DFT results

Task: estimate the HSE06+D3(BJ) result for ordered WSTe0.75Se0.25 in Cm.
Answer: computed band gap 0.46 eV

Q: What does PBE0-1/3 give for wurtzite BP in P63mc (+2.25% shear strain between [1-100] and [11-20])?
A: The computed band gap is 2.76 eV.
When unstrained BP (zinc blende, F-43m) is measured, the band gap is 2.0 eV.